| formula | system | functional | remark | free-surface segregation energy, ΔE_seg^FS, relative to substitutional solute in bulk Mo, with the solute where cleavage leaves it (negative = segregation favored) [eV] |
|---|---|---|---|---|
| Hf at the Σ7 (321)[-111] symmetric tilt grain boundary in bcc Mo | one solute per 0.93 nm² of boundary area | DFT (r2SCAN) | not checked against measurements | -0.58 |